crystal, symmetry, theory, calculated lowest direct band-gap energy E_dir [eV]
ordered Ge0.125Si0.875C, "Pm, #6", TPSS, 2.008